Calculated properties

r²SCAN+SOC gives Pt$_2$YLa (space group Amm2) an E$_{form}$ of -1.26 eV/atom. MS-PBEl predicts that WSnSe$_2$Te$_2$ (space group P3m1) has a theoretical band gap E$_g$ of 0.00 eV.